DFT results

formula; system; method; remark; interatomic distance between the newly bonded Si and O atoms in the product [angstrom]; interatomic distance between the newly bonded O and H atoms in the product [angstrom]
amorphous SiO₂ with 1.4 × 10¹⁴ free OH groups/cm²; etch step (*O)3Si(OH) + H2O(g) + H2O(g) → (*O)2Si(OH)2 + *OH + H2O(g) (H2O breaking the Si-O back bond, with a second H2O as the proton's relay), at the Si that starts bonded to O at 1.62, O at 1.64, O at 1.64 and O at 1.66 Å, whose 1.66 Å bond breaks, 1.45 nm² cell; r2SCAN+rVV10; "one patch of a glass that a learned potential made; one site of one small amorphous model; the surface is metastable, as it has a lower form"; 1.62; 0.97